DFT results

## diffusion of the Al vacancy along the coincidence interface of Al3Sc(111) with two sheets of graphene, matched at 3:16 surface cells, rotated by 30°, graphene strained by 1.8% and 1.8%
RPBE+D4 results
remark: the same calculation in r2SCAN missed its lab check; an idealized interface
energy change on moving the defect from bulk Al3Sc to the boundary (negative if energetically favourable): -0.48 eV

## diffusion of the Al self-interstitial along the coincidence interface of Al3Sc(111) with O-terminated α-quartz SiO2(0001), matched at 3:4 surface cells, rotated by 30°, SiO2 strained by 1.7% and 1.7%
DFT-r2SCAN results
remark: this method missed its lab check; an idealized interface; a lower structure may exist
energy change on moving the defect from bulk Al3Sc to the boundary (negative if energetically favourable): -2.75 eV

## diffusion of the Sc vacancy along the Σ5 (210)[001] symmetric tilt grain boundary in L12 Al3Sc
RPBE results
remark: not checked against measurements
energy change on moving the defect from bulk Al3Sc to the boundary (negative if energetically favourable): -0.25 eV

## diffusion of the Sc self-interstitial along the coincidence interface of Al3Sc(111) with Si-terminated 3C-SiC(111), matched at 4:13 surface cells, rotated by 13.9°, SiC strained by 4.1% and 4.1%
RPBE results
remark: the same calculation in r2SCAN missed its lab check; an idealized interface; the defect's lowest form includes an antisite, and might come apart
energy change on moving the defect from bulk Al3Sc to the boundary (negative if energetically favourable): -2.16 eV

## diffusion of the Sc vacancy along the coincidence interface of Al3Sc(111) with Ru(0001), 3:13 surface cells in registry, relative rotation 16.1°, ruthenium strained by 2.7% and 2.7%
DFT-r2SCAN results
remark: this method missed its lab check; an idealized interface
energy change on moving the defect from bulk Al3Sc to the boundary (negative if energetically favourable): -0.80 eV

## diffusion of the Al vacancy along the metastable form of the coincidence interface of Al3Sc(111) with N-terminated wurtzite AlN(000-1), 4:13 coincidence cell, rotation angle 13.9°, AlN strained by 3.2% and 3.2%
DFT-PBEsol results
remark: the same calculation in r2SCAN missed its lab check; an idealized interface; the clean interface may be only metastable
energy change on moving the defect from bulk Al3Sc to the boundary (negative if energetically favourable): -1.16 eV

## diffusion of the Al vacancy along the coincidence interface of Al3Sc(111) with Ti-terminated TiN(111), 1:4 coincidence cell, rotation angle 0°, TiN strained by -3.4% and -3.4%
DFT-PBEsol results
remark: the same calculation in r2SCAN missed its lab check; an idealized interface
energy change on moving the defect from bulk Al3Sc to the boundary (negative if energetically favourable): 0.17 eV

## diffusion of the Sc self-interstitial along the coincidence interface of Al3Sc(111) with Ta-terminated WC-type TaN(0001), 1:4 coincidence cell, rotation angle 0°, TaN strained by -1.6% and -1.6%
RPBE results
remark: the same calculation in r2SCAN missed its lab check; an idealized interface; the defect's lowest form includes an antisite, and might come apart
energy change on moving the defect from bulk Al3Sc to the boundary (negative if energetically favourable): -0.52 eV

## diffusion of the Al self-interstitial along the coincidence interface of Al3Sc(111) with Ti(0001), 1:4 surface cells in registry, relative rotation 0°, titanium strained by -1.6% and -1.6%
DFT-PBEsol results
remark: the same calculation in r2SCAN missed its lab check; an idealized interface; metastable, as the host can rebuild around the defect
energy change on moving the defect from bulk Al3Sc to the boundary (negative if energetically favourable): -0.80 eV